We ran r2SCAN+rVV10 on Fm-3m BaF2(111) on Fm-3m Ag(111) (remark: an idealized interface; this method failed its lab check) and found that its relaxed-ion interfacial 1/C is -0.6 m²/F and its excess equivalent oxide thickness Δteq with ions relaxed in the field is -0.2 Å. When a-Ge0.9Mg0.1O1.9/Ga2AsP is calculated with dielectric-dependent PBE0 (remark: a learned potential made the glass; this method failed its lab check), the calculated insulator bandgap Eg is 6.280 eV. When a BeO(10-10)/MnTiO3(0001) stack is calculated with r2SCAN+rVV10 with HSE06 band edges, the valence band offset of BeO with respect to MnTiO3 is -1.43 eV and the conduction band offset of BeO with respect to MnTiO3 is 4.81 eV. We ran r2SCAN with HSE06 band edges on Pt on amorphous Al2O3 (remark: a learned potential made the glass; doubtful) and found that its ΦBp is 2.876 eV.